tungsten molybdenum chromium nitride (W3Mo3Cr2N8) (P3m1), Sn_Mo defect (site 2 of 3), Sn doping level: 16.7% by PBEsol (remark: doubtful: the cells may differ in a second way, such as a distortion that only some of them made, so their differences needn't come from the stated change) → average nearest-neighbor distance at the 6-coordinate dopant site 2.611 Å
chalcopyrite MgSiP2, Pd_Si defect, site fraction 1/16 by ωB97X → net spin magnetization integrated over the cell 2 μB, highest spin moment of any atom 0.469 μB
rutile GeO2 (P4_2/mnm), Pd_Ge defect, site fraction 1/16 by PBEsol → energy of substitution 4.10 eV
AlZrTaO6 (P42nm) by r2SCAN → average volume per atom 11.1 Å^3/atom
scheelite-type LuVO4 by r2SCAN50 → calculated maximum gap around the Fermi energy 8.075 eV, calculated occupied-unoccupied gap 8.075 eV [experimental value: LuVO4 (I41/amd): band gap 3.8 eV (single crystal)]
TaNi7 intermetallic (P-6m2), V_Ni (q = 0) defect (site 2 of 3), supercell of 24 atoms, under tantalum-rich conditions by r2SCAN+SOC (remark: doubtful: it includes the strain energy of another functional's geometry) → defect formation enthalpy ΔH_f 1.41 eV
Ta2CuAl5 intermetallic (P4/mmm) by WC → D(E) averaged from about 0.4 eV below to about 0.4 eV above E_F 0.536 states/eV per atom
Cd4ZnHgS4Se2 (Cm) by PBEsol → E_form -0.55 eV atom⁻¹
ordered Sn0.0625Ge0.9375 (Cm), Li_i (q = 0) defect, supercell of 48 atoms, under tin-rich conditions by mBEEF (remark: doubtful: it includes the strain energy of another functional's geometry) → defect formation enthalpy ΔH_f 0.16 eV
CdCo2F6 (P-31m), (11-20) surface, 10.3 Å film by BLYP → VBM depth below vacuum 5.51 eV
In3Se2S2 (C2/m), (110) surface plane, d_slab = 7.4 Å by PBEsol → workfunction 5.03 eV
Pt2CuAl intermetallic (I4/mmm), V_Cu (q = 0) defect, 32 atoms per supercell by AM05 → D(E) averaged from about 0.4 eV below to about 0.4 eV above E_F 0.278 states/eV per atom
nickel indium telluride (NiIn2Te4) (C2) by r2SCAN → D(E) averaged from about 0.4 eV below to about 0.4 eV above E_F 0.750 states/eV per atom
ordered ReSe0.5Te1.5 (P-1), V_Se (q = 0) defect, 36-atom supercell, referenced to the pure elements by HSE06 (remark: doubtful: it includes the strain energy of another functional's geometry) → defect formation enthalpy ΔH_f 3.77 eV
alpha-quartz SiO2 (P3221) by mBJ → calculated E_gap 8.54 eV [experimental value: band gap 9.0 eV (quartz, approximate)]
Cu3Al4 intermetallic (R-3m) by PBEsol → D(E) averaged from about 0.2 eV below to about 0.2 eV above E_F 0.328 states/eV per atom
TiVMo2N4 (P3m1), (11-20) surface, 4.2 Å film by HSEsol+SOC → workfunction 3.82 eV
stannite Cu2HgGeS4 (I-42m), Ti_Hg defect, site fraction 1/5 by HSE06 (remark: doubtful: it includes the strain energy of another functional's geometry) → energy of substitution -1.32 eV
zirconium rhodium silicide (Zr2Rh3Si) (R-3m), In_Si defect, site fraction 1/4 by r2SCAN-L → D(E) averaged from about 0.4 eV below to about 0.4 eV above E_F 0.698 states/eV per atom
Sb4STe5 (C2/m), sheet, 2 layers by N12-SX → calculated E_g (direct) 0.746 eV
In4Ga4N7As (Pm), Cd substituting for Ga (site 2 of 4), 12.5% Cd by HSE06 → D(E) averaged from about 0.4 eV below to about 0.4 eV above E_F 0.023 states/eV per atom
FeIr2Rh intermetallic (Pmm2), (110) surface plane, d_slab = 4.3 Å by r2SCAN (remark: not the ground state) → D(E) averaged from about 0.2 eV below to about 0.2 eV above E_F 1.143 states/eV per atom, spin polarization P close to the Fermi level 4.39 %, highest spin moment of any atom 3.241 μB
RhTeS2 (R-3m), (11-20) surface plane, d_slab = 8.8 Å by r2SCAN+D3(BJ)-ATM+SOC (remark: doubtful: it includes the strain energy of another functional's geometry) → surface energy σ 0.81 J/m²
europium chromium oxide (EuCrO4) (I4_1/amd), (100) surface plane, d_slab = 7.3 Å by SOGGA → highest spin moment of any atom 6.348 μB
barium nickel germanide (BaNiGe) (P4/nmm), (100) surface plane, d_slab = 10.3 Å by BEEF-vdW (remark: doubtful: it includes the strain energy of another functional's geometry) → surface energy σ 0.64 J/m²
Zr3RuRh2 (P-3m1), (10-10) surface, 4.0 Å film by r2SCAN → workfunction 3.50 eV
Bi5SbS3Te6 (Cm), ultrathin sheet, 1L by r2SCAN+D3(BJ) → cleavage energy E_cl 0.29 J/m²
Ti2ZnAl3 intermetallic, thin (100)-oriented layer, ~8 Å thick, indexed on the ordered crystal's axes, outermost Al replaced by Sn by vdW-DF-cx → D(E) averaged from about 0.2 eV below to about 0.2 eV above E_F 0.617 states/eV per atom
Ti2WRu intermetallic (P4/mmm) by r2SCAN → D(E) averaged from about 0.2 eV below to about 0.2 eV above E_F 0.750 states/eV per atom, average Fermi velocity 5.173 10⁵ m/s
Zr4NiGe (I422), Sb substituting for Ge, 1 in 4 by TM → D(E) averaged from about 0.4 eV below to about 0.4 eV above E_F 1.138 states/eV per atom
Cu2ZnGeS3Te (Cm), Ag_Cu defect, site fraction 1/8 by HSE06 → calculated maximum gap around the Fermi energy 1.190 eV, calculated occupied-unoccupied gap 1.190 eV
Zr3As2, (001) film, about 10 Å thick by PBEsol → workfunction 3.96 eV